HISS run on SnSiC2 (Cm) finished: energy of mixing from SiC and SnC in the Imm2 structure = 83.47 meV/atom